Task: estimate the r2SCAN meta-GGA result for orthorhombic molybdenum diphosphide (Cmc2₁) (+2.25% shear, axes [001] and [010]).
Answer: mean nearest-neighbour (NN) spacing 2.267 Å, distance from molybdenum to the closest atom in its first coordination shell 2.475 Å and distance from molybdenum to the furthest atom in its first coordination sphere 2.532 Å

Task: estimate the HSE06 hybrid DFT result for Ti4Co2Al3Ga3 (I4/mmm) (remark: doubtful).
Answer: formation energy from the elements -0.44 eV per atom